First-principles data

crystal, space group, method, electronic density of states N(E_F) with SO coupling [per eV per atom]
orthorhombic Sn2Ir2La5, Cmce, r²SCAN, 0.77
cubic AcLa3H8, Pm-3m, r²SCAN, 0.30
Pd3PtIn2, Cmmm, r²SCAN, 0.32
tetragonal Ni2CeSb2, P4/nmm, r²SCAN, 0.51
Rh5PtGa4, P4/mmm, r²SCAN, 0.64
monoclinic Nb2TiTe6, C2/m, r2SCAN+rVV10, 0.50
monoclinic Pu2PaCs3Se6, C2/m, r2SCAN+rVV10, 0.92
monoclinic Zn8Au3Sr3, C2/m, r²SCAN, 0.40
hexagonal AuSrSb, P-6m2, r2SCAN+rVV10, 0.22
triclinic NiTa2Ge, P-1, r²SCAN, 0.68
monoclinic HfUSr2N4, P2/m, r²SCAN, 0.47
hexagonal Ga3Ir2RhTi3, P-62m, r²SCAN, 0.15
orthorhombic Pu2KS6, Immm, r²SCAN, 0.34
tetragonal SnNi6Ti, P4/mmm, r²SCAN, 0.30
hexagonal Pt2SrSi, P6222, r²SCAN, 0.35
tetragonal Sn2Zn2La, I4/mmm, r²SCAN, 0.24